We ran r²SCAN-D4//ωB97X-D3(BJ) on the gas-phase dissociation AlMeBr → AlBr + CH3 (remark: not checked against measurements) and found that its BDE(0 K) is 1.61 eV.
When an O atom (bonded to 1 In, 2 Ga and 1 Zn; 3.82 Å from the defect) at an O vacancy holding one H (charge +1; as H on metal; the missing O was bonded to 1 In, 1 Ga and 1 Zn; nearest metals Ga at 1.7 Å, Zn at 1.9 Å, In at 2.9 Å, Zn at 3.5 Å and Ga at 3.5 Å) in a-InGaZnO (In:Ga:Zn = 1:2:1) is calculated with LAK on r²SCAN geometries (remark: such values missed their lab check; a learned potential made the glass; includes a lasting rearrangement of the glass), the oxygen-17 quadrupolar coupling C_Q is 4.24 MHz.
We ran LAK on r²SCAN geometries on an O atom (bonded to 3 In; 3.12 Å from the defect) at an O vacancy (charge +2; the missing O was bonded to 4 In; nearest metals In at 2.2 Å, In at 2.3 Å, In at 2.3 Å, In at 2.7 Å and In at 3.6 Å) in non-crystalline In₂O₃ (remark: such values missed their lab check; a learned potential made the glass; includes a lasting rearrangement of the glass) and found that its oxygen-17 quadrupolar coupling C_Q is 4.37 MHz.
When a Hf atom (in C6H21HfN3O4Ta; bonded to 3 N and O) of the adsorbed product of the step Ta-O-H* + Hf(NMe2)4 → Ta-O-Hf(NMe2)3* + HNMe2 (earlier: TaCl5 binds at O-H and loses Cl as HCl, then H2O replaces the grafted group's Cl with OH, releasing HCl (four times)) on OH-terminated α-cristobalite SiO₂(101) bearing 4.9 single Si–OH groups per square nanometer (adsorbate coverage of 0.61 per nm²) is calculated with HSE06 ΔSCF on r²SCAN+rVV10 geometries (remark: not checked against measurements; the product may have lower forms; less sure for a transition metal in a compound), the change in hafnium 4f7/2 binding energy from Hf bound to 4 N in tetrakis(dimethylamino)hafnium gas is 0.44 eV.
We ran ωB97M-V/SMD//B3LYP-D4 on the first transition state in the aqueous cleavage of the Si-H bond of SiH(SiH3)2-H (a cluster model of silicon) by NH2O⁻ (3 further explicit waters, etchant at 1 mol/L, associative path; at this point: Si-O forms) and found that its WBI(Si–H_leaving) is 0.87, its charge of the central Si in Knizia's intrinsic atomic orbital scheme is 0.26 e, its IAO charge on the leaving H is -0.20 e and its WBI of the forming Si–O bond is 0.12.
We ran HSE06 (partly with r²SCAN force constants) + T-matrix and Boltzmann transport on Si-site Pd in 4H-silicon carbide [P6₃mc] (polytype 4H, Si h-site, defect charge -1, spin 2S = 3, no carrier-phonon scattering, N_def = 1×10²⁰ cm⁻³, orientational average) (remark: the same calculation in r2SCAN missed its lab check on dopants that give free carriers; the defect's scattering is probably a little low; leaves out scattering by the defect's spin or reorientation; from a small supercell, whose images affect the defect strongly) and found that its lattice thermal conductivity at 300 K with a boundary scattering length of 20 nm is 25.6 W/m-K, its lattice thermal conductivity at 300 K with a boundary scattering length of 100 nm is 54.5 W/m-K and its lattice thermal conductivity at 300 K with a boundary scattering length of 1000 nm is 88.6 W/m-K.
We ran transition-state theory on rev-vdW-DF2//r²SCAN+rVV10 on the reaction Ru(EtCp)2 → C14H17Ru* + H* (by C-H scission, on the surface's metal atoms; Ru(EtCp)2 = bis(ethylcyclopentadienyl)ruthenium) at a full inhibitor layer of N,N-dimethylaniline (bound by PhNMe2 → C8H10N* + ½ H2; 2.2 per nm²), less one molecule per cell, on bare TiN(100) slab (A = 1.78 nm², P = 10 Pa) (remark: not checked against measurements; a higher saddle may lie on the way; an unconfirmed saddle; assumes that the H is carried off; its electronic state is in doubt; with estimated vibrations) and found that its log10(r_net / s⁻¹) per site at 150 °C, competing reactions neglected is -16.8, its log10(r_net / s⁻¹) per site at 250 °C, competing reactions neglected is -13.8 and its log10(r_net / s⁻¹) per site at 350 °C, competing reactions neglected is -11.7.
We ran ωB97M(2)//PBE0-D3(BJ) on the gas-phase reaction SiClF3 → SiF3 + Cl and found that its reaction enthalpy at 298 K is 489.2 kJ/mol.
We ran ωB97M-V//ωB97X-D3(BJ) on gaseous VBr4⁻ (anion of: vanadium tetrabromide) and found that its ground state multiplicity M is 3.
When the fragmentation of surface-bound MoO(NH)Cl into surface-bound MoOCl and NH on the (001) face of beta-Mo₂N terminated by molybdenum and nitrogen is calculated with r²SCAN+rVV10//rev-vdW-DF2 (remark: the same calculation in rev-vdW-DF2 missed its lab check), the activation energy from the adsorbed reactant is 0.85 eV.
When a surface Hf atom (bonded to 6 O, and to O of the adsorbate; 1.8 Å below the adsorbate-free surface's top heavy atom; one of 2 alike) beside reacted BuPO3H2 (split into C4H10O3P (on Hf) and H (on O)) on hydroxylated monoclinic HfO2(-111), with 2.3 terminal OH and 2.3 bridging OH per nm² (coverage 0.76 per nm²) is calculated with r²SCAN on r²SCAN+rVV10 geometries (remark: other products may be lower), the ground-state q_Bader(Hf) is 2.69 e and the atoms-in-molecules (AIM) charge on Hf with the core vacancy present and its charge counted is 2.83 e.
When a polycrystalline fcc Ag interconnect line with a 1 nm nonconducting liner (trench twice as deep as wide, 295 K, diffuse walls, no grain boundaries) is calculated with PBEsol + a Boltzmann-Landauer line model (remark: not checked against measurements; some of the line model's inputs missed their lab checks), the interconnect line resistance per unit length, trench width 12 nm is 320 Ω/μm.